Computed values

orthorhombic InBNAs (space group Amm2, No. 38) by HSE06+D3(BJ) → theoretical minimum direct energy gap 1.894 eV
tetragonal Rb2SrSnS4 (space group I-42m, No. 121), with the lattice vectors of K2SrSnS4 by HSEsol → theoretical minimum direct energy gap 3.367 eV
cubic Cs3SeO4H (space group P-43m, No. 215) by SG4 → theoretical minimum direct energy gap 2.231 eV
orthorhombic CsAuZnSe2 (space group Cmme, No. 67), applied [001]–[100] shear of +1.12% by HSE12 → theoretical minimum direct energy gap 3.144 eV
tetragonal Mg5Se2Te3 (space group I-4m2, No. 119), +1.6% strain applied along the [001] axis by HSEsol → theoretical minimum direct energy gap 2.862 eV
K2Ba2BiSb (space group P-4m2), -2.25% biaxial strain in the (100) plane, other dimensions held by DFT-HSE06 → theoretical minimum direct energy gap 1.540 eV
monoclinic NaLi3B2F10 (space group C2/m, No. 12), +0.5% (001) biaxial strain by WC → theoretical minimum direct energy gap 7.542 eV
tetragonal Ca4S3Se (space group P4/mmm, No. 123), at 0.5 GPa by DFT-HSE06 → theoretical minimum direct energy gap 3.220 eV